We ran GFN1-xTB (tight binding) on monoclinic Al4SbPAs2 in Pm (remark: without LO-TO splitting) and found that its top optical phonon is 412 cm-1.

When orthorhombic TiHfSrBaO6 in Pmmm is calculated with PBEsol, the energy of formation is -3.31 eV/atom.

We ran LDA on GaAl3As4 in Cm (+3% shear strain between [001] and [010]) and found that its calculated smallest direct gap is 0.914 eV. When unstrained Ga0.25Al0.75As (alloy, F-43m) is measured, the smallest direct gap is 2.42 eV (300 K, Schottky barrier photoresponse).

When orthorhombic MoVGeSi3 in Amm2 (at p = 1.5 GPa) is calculated with r2SCAN, the lattice constant a is 4.511 Å, the lattice constant b is 4.517 Å, the lattice constant c is 7.858 Å, the density is 6.301 g/cm³, the mean distance to the nearest neighbour is 2.570 Å and the shortest distance from Mo to its first shell of neighbours is 2.572 Å.